DFT results

zinc-blende BP (F-43m, no. 216), barium atom occupying a boron lattice site (BaB) by r²SCAN => nearest-neighbour distance d_NN of Ba (neighbour: P), charge +1 2.50 angstrom, Δr(Ba) from the lattice site, q = +1 0.74 angstrom, nearest-neighbour distance d_NN of Ba (neighbour: P), charge 0 2.53 angstrom, Δr(Ba) from the lattice site, q = 0 0.76 angstrom, nearest-neighbour distance d_NN of Ba (neighbour: P), charge -1 2.59 angstrom, Δr(Ba) from the lattice site, q = -1 0.74 angstrom